compound; symmetry; case; functional; remark; result
NbS4Ti; P2/m, no. 10; -; GFN1-xTB (tight binding); doubtful: it relaxed to a cell whose proportions differ from the given one's by over 8%; "mean density of states in a window of roughly ±0.4 eV centred on EF 1.125 states/eV per atom; E_mix (ref. TiS2 and NbS2, both P-3m1) 18.37 meV per atom"
AlIr3V2; P4/mmm, no. 123; Al-site Cd, 1 in 4; DFT-PBEsol; -; mean density of states in a window of roughly ±0.4 eV centred on EF 0.822 states/eV per atom